| Compound | Symmetry | System | Functional | DFT-RPBE adsorption energy E_ads of H [eV] |
|---|---|---|---|---|
| N4 O1 Ti8 (011̄2) | No. 166 | slab: large | RPBE | -0.70 |